a-InGaZnO4 (cooling rate 3 K/ps), Zn atom (bonded to 4 O; to 5 O without the defect; 2.54 Å from the defect) at interstitial H (charge -1; as a hydroxyl; nearest metals Ga at 2.3 Å, Zn at 2.5 Å, Zn at 2.6 Å, In at 3.0 Å and Zn at 3.1 Å) / HSE06 on r2SCAN geometries (remark: such values missed their lab check; a learned potential made the glass; it may ionize in a larger cell; metals trap two of the electrons, and in HSE06 such forms are almost never as stable as charge +1) / quadrupole coupling C_Q of ⁶⁷Zn: -37.1 MHz